{"compound": "Pd3NiZr3As4", "space_group": "Pm", "method": "r²SCAN", "E_f [eV per atom]": -0.91}
{"compound": "Ni2CuSi4", "space_group": "R-3m", "method": "r²SCAN", "E_f [eV per atom]": -0.28}
{"compound": "RuNi2Ti", "space_group": "P4/mmm", "method": "r²SCAN", "E_f [eV per atom]": -0.38}
{"compound": "CrMgKF6", "space_group": "P-31c", "method": "r2SCAN+U", "E_f [eV per atom]": -3.35}